When an antimony dopant on a gallium site (Sb_Ga) in gallium phosphide (charge -1, spin 1/2, about C3v symmetry, nucleus: P with 4 Ga at 2.36 to 2.37 Å, 3.85 Å from the atom with the most spin, mean of 3 alike) is calculated with PBEsol on HSE06 geometries (remark: the isotropic part lacks core polarization; in a test radical the isotropic part was over 25% off the all-electron value), the isotropic ³¹P hyperfine coupling a is 56.6 MHz and the axial ³¹P hyperfine coupling b (A∥ = a + 2b) is 1.70 MHz.
We ran DD-PBE0 on HSE06 geometries on a phosphorus antisite on the indium site complexed with a nitrogen dopant on a phosphorus site (P_In–N_P) in indium phosphide (charge +1, spin 1/2, about C3v symmetry, nucleus: P with 3 P at 2.26 Å, part of the defect, 3.23 Å from the atom with the most spin) (remark: this charge is never the stable one; the isotropic part lacks core polarization) and found that its isotropic ³¹P hyperfine coupling a is 427 MHz and its axial ³¹P hyperfine coupling b (A∥ = a + 2b) is 21.0 MHz.